Computed values

An O atom (bonded to 1 Ga and 2 Zn; 2.49 Å from the defect) at an O vacancy (charge 0; the missing O was bonded to 2 Ga and 1 Zn; nearest metals Ga at 1.7 Å, Ga at 1.8 Å, Zn at 1.9 Å, Zn at 2.9 Å and Zn at 3.6 Å) in a-InGaZnO4 at a low density of 5.24 g/cm³ was studied in HSE06 on r2SCAN geometries (remark: such values missed their lab check; a learned potential made the glass; the sign means little, as η is near 1), where its ¹⁷O quadrupolar coupling constant C_Q equals -5.63 MHz.